PBE gives orthorhombic YH2 (Cmce) a crystallographic density D_x of 4.39 g/cm^3, an energy above the convex hull of competing phases of 157 meV atom⁻¹, a cohesive energy of 3.46 eV/atom and a density of states at the Fermi level of 0.34 per eV per atom. Measurements on YH2 (fcc, Fm-3m) find a density of 4.29 g/cm³.

r2SCAN gives tetragonal Th2TiGeO8 (I-4m2) a thermal pressure coefficient at 300 K (r2SCAN) of 1.17 MPa/K.

r²SCAN+U+rVV10 gives tetragonal Cs2NaMnCl6 (P4/mmm) a magnetization M of 0.0 Bohr magnetons per atom.

r²SCAN+U predicts that monoclinic MnAsO4 (C2/c) (element: Li) has a calculated electronic band gap with the voids filled by Li atoms of 2.68 eV.